DFT results

Task: estimate the DFT-r2SCAN result for Al₃MnY (Pnma, orthorhombic) (remark: metallic, and in good metals electrons carry most of the heat).
Answer: Pugh ratio (K/G) 1.43, longitudinal acoustic velocity 6.13 km/s, transverse speed of sound 3.69 km/s, average sound velocity 4.08 km/s, Debye temperature T_D 457 K and minimum lattice thermal conductivity 1.1 W/m·K

Task: estimate the r2SCAN+rVV10 result for SnSr₂SbP (P2₁/m, monoclinic).
Answer: Pugh ratio (K/G) 2.49, longitudinal acoustic velocity 3.53 km/s, transverse speed of sound 1.81 km/s, average sound velocity 2.02 km/s, Debye temperature T_D 188 K and minimum lattice thermal conductivity 0.39 W/m·K

Q: What does DFT-r2SCAN give for GaTa₂Hf (Cmcm, orthorhombic) (remark: metallic, and in good metals electrons carry most of the heat)?
A: The Pugh ratio (K/G) is 2.88, the longitudinal acoustic velocity is 4.13 km/s, the transverse speed of sound is 2.01 km/s, the average sound velocity is 2.26 km/s, the Debye temperature T_D is 254 K and the minimum lattice thermal conductivity is 0.65 W/m·K.

Q: What does DFT-r2SCAN give for SnGaZr₂ (P2₁/m, monoclinic) (remark: metallic, and in good metals electrons carry most of the heat)?
A: The Pugh ratio (K/G) is 1.87, the longitudinal acoustic velocity is 5.15 km/s, the transverse speed of sound is 2.88 km/s, the average sound velocity is 3.20 km/s, the Debye temperature T_D is 345 K and the minimum lattice thermal conductivity is 0.80 W/m·K.

Q: What does DFT-r2SCAN give for In₂Au₃Sr₂ (Cmcm, orthorhombic) (remark: metallic, and in good metals electrons carry most of the heat)?
A: The Pugh ratio (K/G) is 3.12, the longitudinal acoustic velocity is 3.10 km/s, the transverse speed of sound is 1.47 km/s, the average sound velocity is 1.65 km/s, the Debye temperature T_D is 166 K and the minimum lattice thermal conductivity is 0.38 W/m·K.

Q: What does DFT-r2SCAN give for Fe₈Nb₃Hf (P3m1, trigonal) (remark: metallic, and in good metals electrons carry most of the heat)?
A: The Pugh ratio (K/G) is 1.80, the longitudinal acoustic velocity is 5.69 km/s, the transverse speed of sound is 3.21 km/s, the average sound velocity is 3.57 km/s, the Debye temperature T_D is 442 K and the minimum lattice thermal conductivity is 1.2 W/m·K.

Task: estimate the DFT-r2SCAN result for ZnMn₃N antiperovskite (remark: metallic, and in good metals electrons carry most of the heat).
Answer: Pugh ratio (K/G) 1.67, longitudinal acoustic velocity 5.99 km/s, transverse speed of sound 3.46 km/s, average sound velocity 3.84 km/s, Debye temperature T_D 496 K and minimum lattice thermal conductivity 1.4 W/m·K

Q: What does r2SCAN+U give for gamma-MnO₂ (C2/m, monoclinic)?
A: The Pugh ratio (K/G) is 2.19, the longitudinal acoustic velocity is 7.73 km/s, the transverse speed of sound is 4.12 km/s, the average sound velocity is 4.60 km/s, the Debye temperature T_D is 643 K and the minimum lattice thermal conductivity is 2.0 W/m·K.

Q: What does DFT-r2SCAN give for Zn₉Pt₂Sr (I4₁/amd, tetragonal) (remark: metallic, and in good metals electrons carry most of the heat)?
A: The Pugh ratio (K/G) is 3.52, the longitudinal acoustic velocity is 3.84 km/s, the transverse speed of sound is 1.75 km/s, the average sound velocity is 1.97 km/s, the Debye temperature T_D is 231 K and the minimum lattice thermal conductivity is 0.64 W/m·K.

Task: estimate the DFT-r2SCAN result for RuPS (P21).
Answer: Pugh ratio (K/G) 1.44, longitudinal acoustic velocity 7.59 km/s, transverse speed of sound 4.55 km/s, average sound velocity 5.04 km/s, Debye temperature T_D 607 K and minimum lattice thermal conductivity 1.5 W/m·K

Q: What does DFT-r2SCAN give for MoRh3Zn2 (P4/mmm) (remark: metallic, and in good metals electrons carry most of the heat)?
A: The Pugh ratio (K/G) is 2.34, the longitudinal acoustic velocity is 5.68 km/s, the transverse speed of sound is 2.96 km/s, the average sound velocity is 3.32 km/s, the Debye temperature T_D is 412 K and the minimum lattice thermal conductivity is 1.1 W/m·K.

Q: What does DFT-r2SCAN give for Ga₃ZnAg₄Sr₂ (P4̄m2, tetragonal) (remark: metallic, and in good metals electrons carry most of the heat)?
A: The Pugh ratio (K/G) is 3.66, the longitudinal acoustic velocity is 3.52 km/s, the transverse speed of sound is 1.57 km/s, the average sound velocity is 1.78 km/s, the Debye temperature T_D is 189 K and the minimum lattice thermal conductivity is 0.48 W/m·K.